## dissociative electron capture by gaseous ScOCl to give ScO + Cl⁻
ωB97M-V//ωB97X-D3(BJ) results
remark: not checked against measurements
thermodynamic threshold energy at 0 K: 1.26 eV

## reaction Ru(EtCp)(dmpd)* → Ru(dmpd)* + (EtCp)* on Ru(0001) precovered with 5.0 O per nm², 1.59 nm² cell, dmpd: 2,4-dimethylpentadienyl
harmonic transition-state theory on optB88-vdW//rev-vdW-DF2 results
remark: the same calculation in rev-vdW-DF2 missed its lab check on clean surfaces' barriers; the saddle is mainly another motion than the bond's breaking; may be too fast, as any rise to the separated fragments isn't counted
log10 k_fwd (s⁻¹) at 200 °C: -6.9
log10 k_fwd (s⁻¹) at 300 °C: -3.4
log10 k_fwd (s⁻¹) at 400 °C: -0.9
base-10 logarithm of the reaction probability per incident gas molecule at 300 °C, if not blocked by the layer: -6.0

## initially bare Al(100), after adsorbing 9.4 O per nm², 1.27 nm² cell
r²SCAN+rVV10 results
remark: a rebuilt layer, which a real surface needn't reach; from a provisional projection
ICOHP(O-Al), mean for added O bonded to 3 Al: -5.24 eV
mean O-Al bond order (ICOBI) for added O bonded to 3 Al: 0.52

## Pca2₁ HfO2 with 6.25% Ce on the cation sites, (111)-oriented film, ε = -2% (biaxial), one Hf30Ce2O64 special quasirandom structure, monodomain, x1 along the long cell axis, x3 along P referenced to fluorite
r²SCAN+rVV10 results
remark: not checked against measurements
piezoelectric stress constant e33: -1.80 C/m²
piezoelectric stress constant e31: -1.21 C/m²
piezoelectric stress constant e32: -1.51 C/m²
piezoelectric stress constant e15: -0.10 C/m²
piezoelectric stress constant e24: 0.70 C/m²

## polar Pca2₁ ZrO2 containing Er on 6.25% of cation sites together with compensating O-site vacancies on 1.56% of O sites, (001) epitaxial film, +2% biaxial strain, alloy modeled by one Zr30Er2O63 SQS
r²SCAN+rVV10 results
remark: not checked against measurements
a-axis lattice parameter: 5.385 angstrom
lattice parameter b: 5.177 angstrom
c-axis length: 5.050 angstrom

## C2H4 adsorbed on Si(100)-(2×1), with one NH2 and one H on each dimer, and every NH2 on the same side of the row, coverage 0.85 per nm², reacted: 2 of its C on 1 Si, inserted into a surface bond, and in the surface 1 Si-Si bond opened
HSE06-D3//r²SCAN+rVV10 results
remark: not checked against measurements; other products may be lower
reactive adsorption energy relative to the gas-phase molecule (negative = exothermic): -1.39 eV

## monoclinic (P21/c) HfO2 with Sr on 3.12% of the cation sites and compensating vacancies on 1.56% of the O sites, clamped to the polar phase's (111) plane at +1% biaxial strain, in its own lowest orientation, one quasi-random Hf31SrO63 cell
r²SCAN+rVV10 results
mean net Bader charge of Sr: 1.58 e
mean net Bader charge of Hf: 2.71 e
mean net Bader charge of O: -1.36 e

## the 180° domain wall on (100) in tetragonal BaTiO3, with a and b clamped to SrTiO3
r²SCAN results
remark: not checked against measurements
domain wall formation energy (DWE): 24.2 mJ/m²
domain-wall motion barrier per unit wall area: 137.6 mJ/m²
polarization change across the domain wall: 99.5 μC cm⁻²

## zinc-blende GeSi in F-43m, selenium at the germanium position, ordered approximant, q = +1 defect with 1 unpaired e⁻, 1E20 defects/cc, free-carrier scattering not included
PBEsol (partly with r²SCAN force constants) + T-matrix and Boltzmann transport results
remark: the same calculation in r2SCAN missed its lab check on dopants that give free carriers; leaves out scattering by the defect's spin or reorientation; from a small supercell, whose images affect the defect strongly; the real, disordered material conducts heat much less well
⟨τph-def⁻¹⟩ at 0.5 THz (IFC perturbation only): 0.054 ns⁻¹
⟨τph-def⁻¹⟩ at 1 THz (IFC perturbation only): 1.0 ns⁻¹
⟨τph-def⁻¹⟩ at 1.5 THz (IFC perturbation only): 7.2 ns⁻¹
⟨τph-def⁻¹⟩ at 2 THz (IFC perturbation only): 51 ns⁻¹
⟨τph-def⁻¹⟩ at 3 THz (IFC perturbation only): 40 ns⁻¹
⟨τph-def⁻¹⟩ at 4 THz (IFC perturbation only): 30 ns⁻¹

## substitutional Al on the Ru site at the RuAl(110)/Ti(0001) coincidence interface, one antisite atom per 1.26 nm², matched at 10:18 surface cells, rotated by 5.3°, Ti strained by -2.2% and -4.2%
r²SCAN results
remark: this method missed its lab check; an idealized interface, with no sites tried inside the Ti; a lower structure may exist; a lower, rearranged form isn't counted; the conductor would break within itself first
Rice–Wang change in the work of separation per antisite atom on the RuAl fracture surface (negative if embrittling): -1.27 eV
work-of-separation change per unit area with the antisite atom on the RuAl fracture surface: -0.16 J m-2

## 2L WS2 (parallel, AbA/AbA), biaxial strain of -4%, stacking sequence read from the bottom up, capital letters denote anions
DFT-LDA results
remark: not checked against measurements
energy relative to AbA BcB stacking: 53.61 meV per unit cell
distance from the top atomic plane of the lower layer to the bottom atomic plane of the upper layer: 3.680 angstrom

## gas-phase reaction Al(CH2CHCH2)Cl2 → Al(CH2CHCH)Cl + HCl
rev-vdW-DF2//PBE0-D3(BJ) results
remark: the same calculation in ωB97M-V missed its lab check on main-group barriers; the saddle lies below the separated products
activation enthalpy at 298 K (one step): 205.2 kJ mol⁻¹

## one oxygen atom introduced into the amorphous Ta4N5 structure, averaged over structural models, ZPE neglected
r²SCAN results
remark: not checked against measurements; a lower path may have been missed; for H in metallic glasses such barriers are mostly above the measured ones; a learned potential made the glass
permeation activation energy EP per atom relative to O2 gas in its triplet state: -1.06 eV

## amorphous oxide of In and Zn in the atomic ratio 1:3, In atom (bonded to 4 O; 3.05 Å from the defect) at interstitial H (charge -1; as H on metal; nearest metals Zn at 1.7 Å, Zn at 1.7 Å, Zn at 2.6 Å, In at 3.0 Å and Zn at 3.1 Å)
r²SCAN results
remark: such values missed their lab check, which had only other elements; a learned potential made the glass; usually not the lowest form at this charge; includes a lasting rearrangement of the glass
quadrupole coupling constant C_Q of ¹¹⁵In: 128 MHz
EFG asymmetry parameter η: 0.23

## wurtzite GaN (0001) slab model (space group P63mc, 2 cation layers, no substrate), 2×2 cell (35 Å²), adsorbed ion pairs at 3 per cell, F⁻ on the positive face, H⁺ on the negative face
r²SCAN+rVV10 results
remark: not checked against measurements
projection of the mid-slab polar displacement onto its bulk direction, normalized by the bulk magnitude: 100 %
magnitude of the in-plane cation–anion polar displacement at the film center: 0.000 angstrom
relative cation–anion displacement at the centre of the film (positive for cations shifted towards the positive surface): 0.637 angstrom

## an extra Mg atom in amorphous SiOₓ with x = 1.5, charge 0, mean over cells' lowest sites
r²SCAN results
remark: not checked against measurements; the glass is a bond-switching model; the glass settled further in some cells
dissolution energy relative to bulk Mg: 0.88 eV
E_sol (ref. free Mg atom): -0.83 eV